DFT results

Compound, Space group, Method, Result
WO2F, C2/c, r2SCAN+U, MFP above which phonons contribute half of κL at 300 K from the Boltzmann transport equation with r²SCAN+U 11.4 nm; relative weight of four-phonon processes in the scattering of heat-conducting phonons at 300 K (r2SCAN+U Boltzmann transport) 13.5 %
tetragonal Mg30NiO32Zn, "P4/mmm, no. 123", r2SCAN+U, MFP above which phonons contribute half of κL at 300 K from the Boltzmann transport equation with r²SCAN+U 346.7 nm; relative weight of four-phonon processes in the scattering of heat-conducting phonons at 300 K (r2SCAN+U Boltzmann transport) 4.2 %
trigonal Cr2O6U, "P-31m, no. 162", r2SCAN+U, MFP above which phonons contribute half of κL at 300 K from the Boltzmann transport equation with r²SCAN+U 96.2 nm; relative weight of four-phonon processes in the scattering of heat-conducting phonons at 300 K (r2SCAN+U Boltzmann transport) 1.9 %
orthorhombic Cu3O6V, "Cmc2_1, no. 36", r2SCAN+U, MFP above which phonons contribute half of κL at 300 K from the Boltzmann transport equation with r²SCAN+U 2.4 nm; relative weight of four-phonon processes in the scattering of heat-conducting phonons at 300 K (r2SCAN+U Boltzmann transport) 38.8 %
orthorhombic CdMnO4Sn, "Imma, no. 74", r2SCAN+U, MFP above which phonons contribute half of κL at 300 K from the Boltzmann transport equation with r²SCAN+U 80.7 nm; relative weight of four-phonon processes in the scattering of heat-conducting phonons at 300 K (r2SCAN+U Boltzmann transport) 4.0 %
CaCoZr(PO4)3, R3c, r2SCAN+U, MFP above which phonons contribute half of κL at 300 K from the Boltzmann transport equation with r²SCAN+U 4.9 nm; relative weight of four-phonon processes in the scattering of heat-conducting phonons at 300 K (r2SCAN+U Boltzmann transport) 25.9 %
monoclinic Cu2Fe2Ge4O13, "P2_1/m, no. 11", r2SCAN+U, MFP above which phonons contribute half of κL at 300 K from the Boltzmann transport equation with r²SCAN+U 25.1 nm; relative weight of four-phonon processes in the scattering of heat-conducting phonons at 300 K (r2SCAN+U Boltzmann transport) 18.5 %
perovskite FeMn2O6Sb, -, r2SCAN+U, "MFP above which phonons contribute half of κL at 300 K from the Boltzmann transport equation with r²SCAN+U 14.4 nm; relative weight of four-phonon processes in the scattering of heat-conducting phonons at 300 K (r2SCAN+U Boltzmann transport) 23.7 %; r2SCAN+U lattice thermal conductivity at 300 K for a grain size of 50 nm, normalized to the bulk value 74.1 %"
monoclinic Gd2MoO6, "C2/c, no. 15", r2SCAN+U, "MFP above which phonons contribute half of κL at 300 K from the Boltzmann transport equation with r²SCAN+U 25.8 nm; relative weight of four-phonon processes in the scattering of heat-conducting phonons at 300 K (r2SCAN+U Boltzmann transport) 4.6 %; r2SCAN+U lattice thermal conductivity at 300 K for a grain size of 50 nm, normalized to the bulk value 70.3 %"
trigonal Ga4O9V2, "P-3c1, no. 165", r2SCAN+U, "MFP above which phonons contribute half of κL at 300 K from the Boltzmann transport equation with r²SCAN+U 22.1 nm; relative weight of four-phonon processes in the scattering of heat-conducting phonons at 300 K (r2SCAN+U Boltzmann transport) 4.7 %; r2SCAN+U lattice thermal conductivity at 300 K for a grain size of 50 nm, normalized to the bulk value 67.3 %"
monoclinic Al2O7V2, "C2/c, no. 15", r2SCAN+U, MFP above which phonons contribute half of κL at 300 K from the Boltzmann transport equation with r²SCAN+U 11.2 nm; relative weight of four-phonon processes in the scattering of heat-conducting phonons at 300 K (r2SCAN+U Boltzmann transport) 9.0 %
NiO, Fm-3m, r2SCAN+U, MFP above which phonons contribute half of κL at 300 K from the Boltzmann transport equation with r²SCAN+U 161.3 nm; relative weight of four-phonon processes in the scattering of heat-conducting phonons at 300 K (r2SCAN+U Boltzmann transport) 8.8 %
monoclinic As2HNaO8V, "Pc, no. 7", r2SCAN+U, MFP above which phonons contribute half of κL at 300 K from the Boltzmann transport equation with r²SCAN+U 13.9 nm; relative weight of four-phonon processes in the scattering of heat-conducting phonons at 300 K (r2SCAN+U Boltzmann transport) 16.0 %
Cu4Mo5O17, P-1, r2SCAN+U, MFP above which phonons contribute half of κL at 300 K from the Boltzmann transport equation with r²SCAN+U 25.4 nm; relative weight of four-phonon processes in the scattering of heat-conducting phonons at 300 K (r2SCAN+U Boltzmann transport) 14.0 %
infinite-layer CuO2Sr, "P4/mmm, no. 123", r2SCAN+U, "MFP above which phonons contribute half of κL at 300 K from the Boltzmann transport equation with r²SCAN+U 14.6 nm; relative weight of four-phonon processes in the scattering of heat-conducting phonons at 300 K (r2SCAN+U Boltzmann transport) 6.9 %; r2SCAN+U lattice thermal conductivity at 300 K for a grain size of 50 nm, normalized to the bulk value 62.9 %"
spinel CoCr2O4, Fd-3m, r2SCAN+U, MFP above which phonons contribute half of κL at 300 K from the Boltzmann transport equation with r²SCAN+U 200.6 nm; relative weight of four-phonon processes in the scattering of heat-conducting phonons at 300 K (r2SCAN+U Boltzmann transport) 3.3 %; increase in κL for isotopically pure versus natural material at 300 K in r2SCAN+U 0.81 %
GeV2O6, P-1, r2SCAN+U, MFP above which phonons contribute half of κL at 300 K from the Boltzmann transport equation with r²SCAN+U 34.8 nm; relative weight of four-phonon processes in the scattering of heat-conducting phonons at 300 K (r2SCAN+U Boltzmann transport) 4.0 %
triclinic CuLu3O6, "P-1, no. 2", r2SCAN+U, "MFP above which phonons contribute half of κL at 300 K from the Boltzmann transport equation with r²SCAN+U 102.3 nm; κl,avg (300 K, isotopically pure, BTE, r²SCAN+U) 7.67 W/(m K); relative weight of four-phonon processes in the scattering of heat-conducting phonons at 300 K (r2SCAN+U Boltzmann transport) 6.0 %; increase in κL for isotopically pure versus natural material at 300 K in r2SCAN+U 0.11 %"
Mg3NiO4, Pm-3m, r2SCAN+U, MFP above which phonons contribute half of κL at 300 K from the Boltzmann transport equation with r²SCAN+U 197.4 nm; relative weight of four-phonon processes in the scattering of heat-conducting phonons at 300 K (r2SCAN+U Boltzmann transport) 5.8 %; increase in κL for isotopically pure versus natural material at 300 K in r2SCAN+U 5.51 %
monoclinic NiV2O6 (nickel metavanadate), "C2/c, no. 15", r2SCAN+U, MFP above which phonons contribute half of κL at 300 K from the Boltzmann transport equation with r²SCAN+U 5.5 nm; relative weight of four-phonon processes in the scattering of heat-conducting phonons at 300 K (r2SCAN+U Boltzmann transport) 27.5 %
triclinic Cu5Ge4Na2O14, "P-1, no. 2", r2SCAN+U, MFP above which phonons contribute half of κL at 300 K from the Boltzmann transport equation with r²SCAN+U 30.2 nm; relative weight of four-phonon processes in the scattering of heat-conducting phonons at 300 K (r2SCAN+U Boltzmann transport) 20.7 %
perovskite O3TiY, "Pnma, no. 62", r2SCAN+U, MFP above which phonons contribute half of κL at 300 K from the Boltzmann transport equation with r²SCAN+U 30.4 nm; relative weight of four-phonon processes in the scattering of heat-conducting phonons at 300 K (r2SCAN+U Boltzmann transport) 5.7 %
murdochite-type MnNi6O8, -, r2SCAN+U, MFP above which phonons contribute half of κL at 300 K from the Boltzmann transport equation with r²SCAN+U 121.8 nm; r2SCAN+U four-phonon scattering fraction for heat-carrying modes at 300 K 4.63 %
Ba2V3O9, P21, r2SCAN+U, MFP above which phonons contribute half of κL at 300 K from the Boltzmann transport equation with r²SCAN+U 4.8 nm; relative weight of four-phonon processes in the scattering of heat-conducting phonons at 300 K (r2SCAN+U Boltzmann transport) 21.2 %
tetragonal CrFeO6Te, "P4_2nm, no. 102", r2SCAN+U, MFP above which phonons contribute half of κL at 300 K from the Boltzmann transport equation with r²SCAN+U 102.1 nm; relative weight of four-phonon processes in the scattering of heat-conducting phonons at 300 K (r2SCAN+U Boltzmann transport) 2.9 %
hexagonal Mg2Mn3O8, "P6_3mc, no. 186", r2SCAN+U, MFP above which phonons contribute half of κL at 300 K from the Boltzmann transport equation with r²SCAN+U 73.6 nm; relative weight of four-phonon processes in the scattering of heat-conducting phonons at 300 K (r2SCAN+U Boltzmann transport) 2.0 %
NiGa2O4, Imma, r2SCAN+U, MFP above which phonons contribute half of κL at 300 K from the Boltzmann transport equation with r²SCAN+U 247.0 nm; relative weight of four-phonon processes in the scattering of heat-conducting phonons at 300 K (r2SCAN+U Boltzmann transport) 3.2 %
cubic Ni2GeO4 (nickel germanate), "Fd-3m, no. 227", r2SCAN+U, MFP above which phonons contribute half of κL at 300 K from the Boltzmann transport equation with r²SCAN+U 183.3 nm; relative weight of four-phonon processes in the scattering of heat-conducting phonons at 300 K (r2SCAN+U Boltzmann transport) 3.0 %; increase in κL for isotopically pure versus natural material at 300 K in r2SCAN+U 3.4 %
monoclinic Cu2O8Ti3, "C2/m, no. 12", r2SCAN+U, MFP above which phonons contribute half of κL at 300 K from the Boltzmann transport equation with r²SCAN+U 14.7 nm; relative weight of four-phonon processes in the scattering of heat-conducting phonons at 300 K (r2SCAN+U Boltzmann transport) 12.1 %
hexagonal KCrO2 (potassium chromite), "P6_3/mmc, no. 194", r2SCAN+U, MFP above which phonons contribute half of κL at 300 K from the Boltzmann transport equation with r²SCAN+U 25.9 nm; relative weight of four-phonon processes in the scattering of heat-conducting phonons at 300 K (r2SCAN+U Boltzmann transport) 5.3 %
rhombohedral MoO6Y3, "R-3, no. 148", r2SCAN+U, MFP above which phonons contribute half of κL at 300 K from the Boltzmann transport equation with r²SCAN+U 109.7 nm; relative weight of four-phonon processes in the scattering of heat-conducting phonons at 300 K (r2SCAN+U Boltzmann transport) 2.1 %; increase in κL for isotopically pure versus natural material at 300 K in r2SCAN+U 0.67 %
LuO3Ti perovskite, -, r2SCAN+U, MFP above which phonons contribute half of κL at 300 K from the Boltzmann transport equation with r²SCAN+U 32.6 nm; relative weight of four-phonon processes in the scattering of heat-conducting phonons at 300 K (r2SCAN+U Boltzmann transport) 8.8 %